Simulation summary

InGa5AsSb5 in P3m1; PBEsol+D3(BJ) (remark: doubtful: it includes the strain energy of another functional's geometry); energy of formation: -0.1 eV per atom
FeP in I4/mmm; DFT (LDA); density of states within about 0.4 eV of the Fermi level: 1.252 states/eV per atom; largest spin moment on one atom: 1.214 μB [experimental value: FeP (MnP type, Pnma): ordered moment 0.41 μB (for Fe, double-helix order)]